With HSE06, we obtain for TaNb2Cr2Mo (space group Cmmm, orthorhombic) (+2.4% biaxial strain parallel to (010)) a softest optical mode frequency at q = 0 (negative if unstable) of 75.22 cm-1. With SCAN, we obtain for Hf2Zr3VN6 (space group P-62m, hexagonal) a formation enthalpy of -1.79 eV atom⁻¹. Calculations on La2AuAg3 (space group Pmm2, orthorhombic) with BLYP yield a near-Fermi-level density of states (DOS, window half-width ≈ 0.2 eV) of 0.882 states/eV per atom. Calculations on MgNi2In (space group P4/mmm, tetragonal) with LDA (remark: doubtful: it includes the strain energy of another functional's geometry) yield a relative total energy (Fm-3m phase taken as zero) of 22.38 meV atom⁻¹. With r²SCAN+rVV10, we obtain for HfVSe2Te2 (space group P-3m1, trigonal) (remark: doubtful: it includes the strain energy of another functional's geometry) a formation enthalpy of -0.83 eV atom⁻¹. Calculations on VCoGe (space group F-43m, cubic) with PBE0-1/3 yield a calculated bandgap of 2.67 eV. With optB88-vdW, we obtain for 4H-tin(IV) sulfide (space group P6_3mc, hexagonal) (applied [1-100]–[11-20] shear of +1.5%) an E_strained − E_unstrained of 0.707 meV atom⁻¹ and a σ_shear of 0.641 GPa. With vdW-DF3-opt1, we obtain for InGa3PBi3 (space group Pmm2) a formation enthalpy of 0.03 eV atom⁻¹. Calculations on CoAg7 (space group Fmmm, orthorhombic) with PBEsol+DMFT yield a calculated bandgap of 0.00 eV. Calculations on Ti2Mo2S5Se3 (space group P3m1, trigonal) (applied [11-20]–[1-100] shear of +3.38%) with GFN1-xTB (tight binding) yield an E_strained − E_unstrained of 2.631 meV atom⁻¹ and a σ_shear of 1.332 GPa. With HISS, we obtain for HfTi2 (space group P6/mmm) (on the lattice of HfZr2) a softest optical mode frequency at q = 0 (negative if unstable) of -44.50 cm-1. With PET-OMat-S (machine-learned potential), we obtain for SnGeSi4 (space group P3m1, trigonal) a G_VRH of 45.30 GPa, a Young's modulus (Voigt–Reuss–Hill average) of 111.4 GPa, a stiffness matrix element C11 of 132.5 GPa, a stiffness matrix element C12 of 36.94 GPa, a stiffness matrix element C13 of 32.09 GPa and a stiffness matrix element C33 of 150.2 GPa. With LDA, we obtain for alpha-titanium (uniaxial [11-20] strain of +1%) a softest optical mode frequency at q = 0 (negative if unstable) of 100.0 cm-1. With PBEsol, we obtain for SrCo3O4 (space group P4/mmm, tetragonal) a mass density of 5.380 g/cm3, a mean nearest-neighbour distance of 1.953 angstrom, a lattice constant a of 5.327 angstrom, a lattice parameter c of 3.572 angstrom and a mean interatomic distance between cobalt and its 4 nearest neighbouring atoms of 1.871 angstrom. With SevenNet-0 (machine-learned potential), we obtain for TiO2-II (space group Pbcn) (+2.4% uniaxial strain along [010]) an E_strained − E_unstrained of 2.851 meV atom⁻¹ and a uniaxial stress (tension positive) of 3.603 GPa. With r2SCAN, we obtain for Sr2Ni2Ru2Si3Ge (space group C2, monoclinic) (-0.75% biaxial strain parallel to (001)) a softest optical mode frequency at q = 0 (negative if unstable) of 118.2 cm-1. With GFN1-xTB (tight binding), we obtain for C2Ge7Si3 (space group P3m1) (remark: without LO-TO splitting) a maximum zone-center phonon frequency (no LO-TO splitting) of 499 cm-1. Calculations on Pd2In3 (space group P-3m1) (+1.2% uniaxial strain along [0001]) with PBEsol yield a softest optical mode frequency at q = 0 (negative if unstable) of 91.50 cm-1. Calculations on Nb3TiCN2 (space group Immm, orthorhombic) with r²SCAN+rVV10 yield a formation enthalpy of -1.12 eV atom⁻¹. Calculations on Pt4AlGa3Ge4 (space group P-43m) (+2% uniaxial strain along [001]) with r2SCAN yield a mass density of 10.25 g/cm3, a mean nearest-neighbour distance of 2.570 angstrom, a shortest Al–neighbor distance in the first coordination shell of 2.546 angstrom, a distance from Al to its farthest first-shell neighbor of 2.546 angstrom and an average transverse strain of -0.885 %. Calculations on Ge5Si3 (space group R3m) with HSEsol yield a volume per atom of 21.3 Å³ per atom. With DSH, we obtain for Au3VS3Se (space group R3m) a calculated bandgap of 1.73 eV. Calculations on YScInN3 (space group P3m1, trigonal) with LDA yield an electron effective mass m* of 0.47 m_e. Calculations on SrCu2O2 (space group I41/amd) (+2% uniaxial strain along [001], other dimensions held) with r2SCAN yield a mean nearest-neighbour distance of 1.984 angstrom, a shortest Cu–neighbor distance in the first coordination shell of 1.851 angstrom and a distance from Cu to its farthest first-shell neighbor of 1.851 angstrom. Calculations on Ti5Sn (space group Cmmm, orthorhombic) with PBEsol yield a near-Fermi-level density of states (DOS, window half-width ≈ 0.2 eV) of 1.227 states/eV per atom. Calculations on Li3Te (space group Pm-3m, cubic) with TM yield a calculated bandgap of 0.00 eV. With HSE06+BSE, we obtain for MgLa2SiO6 (space group R-3, rhombohedral) (using the MgY2SiO6 cell parameters) a refractive index at 589 nm including excitonic effects of 2.150. With PBEsol, we obtain for HfNb2C2 (space group Immm) a near-Fermi-level density of states (DOS, window half-width ≈ 0.2 eV) of 0.306 states/eV per atom, a G_VRH of 137.9 GPa, a Young's modulus (Voigt–Reuss–Hill average) of 341.4 GPa, a Poisson's ratio (Voigt–Reuss–Hill average) of 0.238, a longitudinal sound speed in the polycrystalline material of 6.505 km/s and an isotropic aggregate VS of 3.813 km/s. With r2SCAN, we obtain for NaRhF6 (space group R-3) (-0.8% biaxial strain in the (0001) plane) a volume per atom of 13.9 Å³ per atom. With r2SCAN, we obtain for V2Mo3 (space group R-3m, rhombohedral) a phonon-limited in-plane resistivity ρab at 300 K of 7.045 μΩ·cm, an e-ph resistivity at 300 K (I ∥ c) of 8.209 μΩ·cm, an electron-phonon coupling strength λ of 0.267 and an electron mean free path at 300 K of 12.24 nm. Calculations on KHI2 (space group I4/mcm, tetragonal) with HSE06+BSE yield a refractive index at 589 nm including excitonic effects of 2.175. With LDA, we obtain for Sc4In3N7 (space group R3m, rhombohedral) (uniaxial [0001] strain of -1.5%) a calculated smallest direct gap of 1.311 eV.